Computed values

| formula | case | functional | remark | initial-state O 1s core-level binding energy shift relative to the O average in the defect-free film [eV] | initial-state chemical shift of the O 1s XPS binding energy from the same atom's defect-free value [eV] |
|---|---|---|---|---|---|
| amorphous 1:4:1 indium-gallium-zinc oxide | O atom (bonded to 1 In and 2 Ga; 3.40 Å from the defect) at an O vacancy (charge +2; the missing O was bonded to 2 Ga and 1 Zn; nearest metals Ga at 1.6 Å, Ga at 2.4 Å, Zn at 2.7 Å, Ga at 3.0 Å and Ga at 3.5 Å) | r²SCAN | not checked against measurements; a learned potential made the glass; includes a lasting rearrangement of the glass; without the cell's charged background, about 0.2 eV higher per unit of positive charge; with the core hole its sign may differ | 0.42 | 0.11 |